Computed values

| Formula | System | Theory | Remark | Result |
|---|---|---|---|---|
| Ru(cyclo[C(CH2CH3)CCHCHCH])(EtCp) adsorbed on Ru(10-15) | - | RPBE//rev-vdW-DF2 | the same calculation in rev-vdW-DF2 missed its lab check | formation energy (against Ru(s), CH4(g) and H2(g)) 14.45 eV |
| O atom adsorbed on Mo(110) at a Cl precoverage of 5.3 nm⁻² | surface cell area 1.12 nm² | RPBE//rev-vdW-DF2 | the same calculation in rev-vdW-DF2 missed its lab check on clean surfaces | formation energy (against H2O(g) and H2(g)) -0.93 eV; change in adsorption energy from the clean surface (positive if weaker) 0.48 eV |